Cd4S3Se (I4/mmm) by DFT-HSE06 => computed E_gap 0.84 eV